DFT results

Task: estimate the GGA-PBEsol result for InAlAg₂S₂Te₂ [C2].
Answer: hole mass (harmonic mean over directions) 0.207 m_e

Q: What does GLLB-SC give for the silver gallium sulfide AgGaS₂ [I4̄2d] (with the lattice vectors of AgGaSe₂)?
A: The hole mass (harmonic mean over directions) is 0.540 m_e.